Computed values

Crystal  System  Method  Remark  Result
amorphous Al2O3 with 7.2 OH/nm²  reaction O-H* + Mo(MeCp)(CO)2(NO) → O-Mo(CO)2(NO)* + MeCpH (Mo(MeCp)(CO)2(NO) = dicarbonyl(methylcyclopentadienyl)(nitrosyl)molybdenum), surface cell area 1.11 nm², p = 10 Pa  transition-state theory on optB88-vdW//r2SCAN+rVV10  not checked against measurements; one patch of a glass that a learned potential made; the slab has a lower form; with estimated vibrations  Arrhenius activation energy of the gaseous product's desorption step, 250 °C 0.84 eV; log10 k_des (k_des in s⁻¹) for the gaseous product at 250 °C 9.6
a-InGaZnO (In:Ga:Zn = 5:1:3)  O atom (neighbours Zn at 1.97 Å (which has 4 O), In at 2.11 Å (5 O), In at 2.16 Å (6 O), In at 2.52 Å (6 O)), quenched sample no. 1, free of defects, convolved with a 1 eV broadening function, energies calibrated on the observed peak of ZnO  r2SCAN with half a core hole  not checked against measurements; a learned potential made the glass  X-ray absorption cross-section σ at O K-edge peak 1 of 4 0.85 Mb; O K-edge absorption cross section at the 2nd of 4 peaks 1.13 Mb; σ_peak (O K-edge XAS, peak 3 of 4) 0.69 Mb; maximum cross-section of the 4th of 4 peaks in the O K-edge absorption spectrum 0.48 Mb
ring opening of adsorbed cyclo[CH(O)CHCHCHCH] to CHCHCHCHCHO* on Rh(111)  -  harmonic transition-state theory on optB88-vdW//rev-vdW-DF2  the same calculation in rev-vdW-DF2 missed its lab check on barriers  log10(k_f/s⁻¹) at 200 °C 6.5; log10(k_f/s⁻¹) at 300 °C 7.7; log10(k_f/s⁻¹) at 400 °C 8.6; base-10 logarithm of the reverse reaction rate constant in s⁻¹ at 300 °C 4.0
gas-phase reaction NbCl4(NEt2) → NbCl4 + NEt2  -  PBE0-D3(BJ)  not checked against measurements  BDE at 298 K 236.9 kJ mol⁻¹; reaction entropy change at 298 K, 1 bar 200 J/(mol K)
amorphous SiO2 with 4.1 OH/nm²  reaction O-H* + MoCl5 → O-MoCl4* + HCl at a full inhibitor layer of phenylphosphonic acid (bound by PhPO3H2 + OH* → PC6H6O3* + H2O; 3.4 per nm²), less one molecule per cell,, surface cell area 1.45 nm², p = 10 Pa  transition-state theory on optB88-vdW//r2SCAN+rVV10  not checked against measurements; from a constrained structure, not a true saddle; one patch of a glass that a learned potential made; the slab has a lower form; with estimated vibrations  log10 of the forward rate constant from the adsorbed state (s⁻¹) at 400 °C -4.4
LiNbO3-type LiO3Ta  gallium-on-tantalum substitution (Ga_Ta)  r2SCAN with HSE06 band edges  the carriers may be the host's own; a charge may not be stable; the host's gap is unsure; the carriers probably lie mostly on the host's atoms  (+4/+3) thermodynamic transition level above the valence band edge 0.32 eV; (+4/+3) thermodynamic transition level below the conduction band edge 5.12 eV
the aqueous cleavage of the Ti-N bond of Ti(NH2)3-NHTi(NH2)3 (a cluster model of a nitrogen-rich nitride of Ti) by OH⁻  3 further explicit waters, etchant at 1 mol/L, hydrolysis  ωB97M-V/SMD//B3LYP-D4  this method missed its lab check; includes the metal's uptake of water; the metal may hold too few waters; forms with a further bridge, which can be much lower, were left out  G(reactant complex) − G(separated reactants) at 25 °C -312.5 kJ mol⁻¹; free energy barrier to Ti–N bond breaking measured from the isolated reactants at 25 °C -281.3 kJ mol⁻¹; Gibbs free energy of the product complex relative to the separated reactants at 25 °C -298.8 kJ mol⁻¹
gaseous CFBr3⁻  doublet, anion of: tribromofluoromethane  ωB97X-D3(BJ)  -  zero-point energy correction 0.205 eV; lowest normal-mode frequency (harmonic) 45 cm^-1; maximum harmonic wavenumber ν̃_max 1072 cm^-1
dissociative ionization of gaseous RuH2Cl into RuHCl + H⁺ + 2 e⁻ by electron impact  -  ωB97M-V//ωB97X-D3(BJ)  not checked against measurements; a species has a lower, rearranged form; a ground state's spin is unsure  thermodynamic threshold energy at 0 K 16.02 eV
gas-phase dissociative attachment (e + YCl3(NH3) → NH3 + YCl3⁻)  -  B2GP-PLYP-D3(BJ)//ωB97X-D3(BJ)  not checked against measurements  thermodynamic threshold energy at 0 K -0.01 eV
Ti_Hf defect in a free-standing 1T-HfSe2 monolayer  -  r2SCAN+rVV10  not checked against measurements  formation energy when neutral (from hcp Ti and hcp Hf) 0.86 eV
w-AlN:B with B at 8.33% of cation sites  (0001) layer biaxially strained by +1%, one Al44B4N48 quasirandom cell, no configurational averaging  r2SCAN meta-GGA  not checked against measurements  static dielectric constant perpendicular to c at fixed strain 8.44; clamped static relative permittivity along the c axis 9.78